Simulation summary

Ag$_{2}$Al$_{2}$SSe$_{3}$ [C2] (+3.6% uniaxial strain along [100], other dimensions held) was studied in r2SCAN (remark: without LO-TO splitting), where its highest Γ-point phonon frequency equals 389 cm⁻¹.